Simulation summary

crystal & system & method & remark & a_iso (27Al, atom with the most spin, q = +1) [MHz] \\
\hline
O-vacancy defect near the interface between Al₂O₃ and Ge(001) & depth 6.0 Å in a-Al₂O₃ from interface 1, top Ge(001) face/Al₂O₃, site bound to 3 Al & HSE06 & one site in one model; this method missed its lab check & 400.9 \\
single O vacancy in the near-interface region of an amorphous Al₂O₃/(-201)-oriented β-Ga₂O₃ structure & a-Al₂O₃ side, 3.4 Å from interface 1, site with 3 Al nearest neighbors & HSE06 & one site in one model; this method missed its lab check & 433.9 \\